Simulation summary

* gaseous InMe2(O2CH)⁺, doublet, cation of: (formato)dimethylindium: ωB97X-D3(BJ) shortest In-C distance (center to ligand) 2.101 Å, longest In-C distance (center to ligand) 2.477 Å, In-O distance (center to ligand) 2.148 Å, C-In-C angle 106 degrees, smallest C-In-O angle 94 degrees, largest C-In-O angle 144 degrees
* gaseous InMe2(vinyl), name: dimethyl(vinyl)indium: ωB97X-D3(BJ) shortest In-C distance (center to ligand) 2.137 Å, longest In-C distance (center to ligand) 2.148 Å, smallest C-In-C angle 117 degrees, largest C-In-C angle 122 degrees
* gaseous In(allyl)2⁻, singlet, anion of: bis(allyl)indium: ωB97X-D3(BJ) shortest In-C distance (center to ligand) 2.377 Å, longest In-C distance (center to ligand) 3.578 Å, allyl-In-allyl angle 96 degrees
* gaseous [In(vinyl)3]2: PBE0-D3(BJ) shortest In-C distance (centre to ligand) 2.143 Å, longest In-C distance (centre to ligand) 2.691 Å, intrinsic atomic orbital charge on the central In 0.85 e, Bader charge on the central In 1.30 e, distance between the two central atoms 3.504 Å
* gaseous InEt3⁺, doublet, cation of: triethylindium: ωB97X-D3(BJ) shortest In-C distance (center to ligand) 2.111 Å, longest In-C distance (center to ligand) 2.520 Å, smallest C-In-C angle 97 degrees, largest C-In-C angle 162 degrees
* gaseous InMe(iPr)⁻, singlet, anion of: isopropyl(methyl)indium: ωB97X-D3(BJ) shortest In-C distance (center to ligand) 2.288 Å, longest In-C distance (center to ligand) 2.306 Å, C-In-C angle 94 degrees
* gaseous In(C5Me5)Me2⁻, doublet, rearranged, anion of: dimethyl(pentamethylcyclopentadienyl)indium: ωB97X-D3(BJ) shortest In-C distance 2.200 Å